| compound | symmetry | case | functional | remark | substitution energy [eV] |
|---|---|---|---|---|---|
| scheelite-type PWO | I41/a | N-for-O substitution (N(O)), substituted fraction x = 1/16 | DFT (PBEsol) | - | 4.86 |
| TiHfSe2Te2 | Pm | Cl-for-Te substitution (Cl(Te)) (next to 1 Hf and 2 Ti), substituted fraction x = 1/8 | SevenNet-0 (machine-learned potential) | doubtful: it includes the strain energy of another functional's geometry | -1.26 |